Simulation summary

Compound  Space group  Theory  Mean distance from Pd to its 12 nearest neighbours [Å]
PdNiCo$_2$Fe$_4$  Pmma  PBEsol  2.555